Simulation summary

Crystal & Space group & Case & Theory & Energy relative to the unstrained structure [meV per atom] & Average in-plane normal stress (+ tensile, − compressive) [GPa] \\
\hline
tetragonal Sr$_{2}$ZrHfO$_{6}$ & I4/m & ε$_{biax}$ = +3% in the (110) plane, all other strains zero & PET-OMat-S (machine-learned potential) & 28.30 & 9.976 \\
rhombohedral Cd$_{2}$Zn$_{3}$S$_{4}$Se & R3m & (0001) in-plane biaxial strain of -2.4% & Stillinger-Weber (force field) & 11.48 & -3.440 \\